Sn(101)/1L arsenene contact; r²SCAN+rVV10; work per unit area to rigidly separate the interface 0.391 J/m2; interfacial separation d_int 3.012 Å; WF of the contact 4.178 eV; vacuum level (VL) shift due to the added sheet 0.098 eV